Calculated properties

gas-phase dissociation Co(CO)2(NO)(CNMe) → Co(CO)2(CNMe) + NO, CNMe: methyl isocyanide by B2GP-PLYP-D3(BJ)//ωB97X-D3(BJ) (remark: not checked against measurements; spin-contaminated) -> 0 K bond dissociation energy 1.94 eV
surface dissociation step AlBr2I* + * → AlBr2* + I* on Al/Sc-terminated Al3Sc(111) by optB88-vdW//rev-vdW-DF2 (remark: the same calculation in rev-vdW-DF2 missed its lab check; the saddle has no imaginary mode on a rigid slab) -> activation energy from the adsorbed reactant 0.11 eV, apparent activation energy relative to the gas-phase reactant -2.18 eV
Σ21 (4-21)[11-2] symmetric tilt grain boundary in bcc Nb by r2SCAN (remark: not checked against measurements) -> work of separation, W_sep 3.73 J/m2
amorphous In-Ga-Zn oxide (In:Ga:Zn = 3:1:2), H atom (neighbours Ga at 1.73 Å (which has 3 O), Zn at 1.79 Å (3 O); nearest O at 2.71 and 2.75 Å) at an O vacancy holding one H (charge -1; as H on metal; the missing O was bonded to 1 In, 1 Ga and 2 Zn; nearest metals Zn at 1.9 Å, Ga at 1.9 Å, Zn at 2.4 Å, In at 3.2 Å and Ga at 3.4 Å) by HSE06 on r2SCAN geometries (remark: such values missed their lab check, which had only other elements; a learned potential made the glass; it may ionize in a larger cell; metals trap two of the electrons, and in HSE06 such forms are almost never as stable as charge +1) -> ²H quadrupolar coupling constant (C_Q) 0.046 MHz, η (EFG) 0.59
Cl replacing O in the Ti3AlC(001)/m-HfO2(001)/Ti3AlC(001) MIM stack, in the m-HfO2 dielectric, 8.8 Å from the terminating plane of the electrode at interface 1, first shell of 3 Hf, density per area 7.5×10¹³ cm⁻² by r2SCAN (remark: one site in one model; far spins add noise; not checked against measurements) -> E^f at EF of the metal electrode, vs. Cl2 and O2 molecules 5.54 eV
near-interface N dangling bond back-bonded to two Si for Si2N2O on Si(001), 0.9 Å into the amorphous Si2N2O from interface 1, total charge +1, reaction: among the atoms of N-H + H on an anion, a step that breaks Si-H, Si-Si, Si-H and N-H and forms Si-Si, Si-N and H-H by r2SCAN (remark: one path at one site in one model; a more direct path may be much lower; an end point may not be fully relaxed; more than one step, with one saddle converged; the path dips below its start; only H's modes are counted; not checked against measurements) -> ZPE(TS) − ZPE(initial state), H isotope -0.146 eV, zero-point energy correction to the forward activation energy, with deuterium -0.103 eV, ZPE(transition state) − ZPE(final state) for hydrogen -0.068 eV, zero-point contribution to the barrier of the back reaction with deuterium -0.048 eV, ZPE correction to the reaction energy (H) -0.078 eV, zero-point energy contribution to ΔE of reaction, with deuterium -0.055 eV
GaMe3 adsorbed on Mo(110), with half a layer of O in threefold hollows (2×1), coverage 0.89 per nm², reacted: split into GaC2H6 (on O) and CH3 (on Mo), 1 Ga-C bond opened by rev-vdW-DF2 (remark: not checked against measurements; other products may be lower) -> adsorption energy with surface reaction, referenced to the gas-phase molecule (exothermic negative) -1.61 eV
non-polar orthorhombic (Pbcn) HfO2 with Gd on 3.12% of the cation sites and Nb on 3.12% of the cation sites, stress-free, one quasi-random Hf30GdNbO64 cell by r2SCAN+rVV10 -> ECN of O 2.9, mean interatomic distance from O to its bonded neighbors 2.079 Å
gas-phase dissociative electron attachment e⁻ + BCl2(NHMe) → BCl(NHMe) + Cl⁻ by ωB97M-V//ωB97X-D3(BJ) (remark: not checked against measurements) -> thermodynamic threshold (T = 0 K) 1.69 eV
O interstitial defect in amorphous Ga2O3, at a site where it relaxes in charge state 0 to a peroxide ion, with O–Ga bonds of 1.89 and 2.02 Å on one O and 1.88 and 2.05 Å on the other by DD-PBE0 (remark: a learned potential made the glass; not checked against measurements, and a related check on crystals missed; a single hole may be bound too weakly; one site in one model) -> effective electron–electron correlation energy U -1.14 eV
bare C54-TiSi2(001), O atom (in OH; bonded to H, and to Ti of the surface; accepting an H bond from O) of reacted H2O2 (split into OH (on Ti) and OH (on Si and Ti)), coverage 0.64 per nm² by RPBE ΔSCF on r2SCAN+rVV10 geometries (remark: its lab check passed, but had no case like this; the thin slab distorts; the surface is metastable, as it has a lower form; other products may be lower) -> O 1s XPS peak position on a Fermi-referenced binding-energy scale calibrated with one measured line 531.29 eV
dissociative electron ionisation of an isolated HCOF molecule into HCO⁺, atomic fluorine and 2 outgoing electrons by PBE0-D3(BJ)//ωB97X-D3(BJ) (remark: not checked against measurements) -> thermodynamic threshold (T = 0 K) 13.51 eV
baddeleyite-type HfO2, (C_O + H_i) complex, charge +1, at a 3-fold site of O, C1 symmetry, local vibrational mode: the highest of 3, mainly a stretch of C-H by PBEsol at r2SCAN's lattice -> harmonic vibrational frequency 3012 cm⁻¹
SeZn, C_i center by HSE06 (remark: a lower state may be missing; this method missed its lab check on levels) -> FWHM at 300 K of the luminescence from electron capture by a centre of charge +1 0.42 eV
zinc-blende GeSi, Pt_Si center, μi = μi(pure element) for every species by rev-vdW-DF2 with HSE06 band edges (remark: not checked against measurements) -> formation energy with the Fermi level at midgap 0.68 eV, favoured charge state with the Fermi energy at the middle of the band gap 0.00 e
monoclinic (P21/c) ZrO2 with Ga on 12.5% of the cation sites and F on 6.25% of the anion sites, stress-free, one quasi-random Zr28Ga4O60F4 cell by HSE06 -> εr^S (static, mean) 18.4, smallest eigenvalue of the static εr tensor at zero strain change 16.4, intermediate principal value of the clamped static dielectric tensor 19.1, highest principal component of the static clamped-strain permittivity 19.7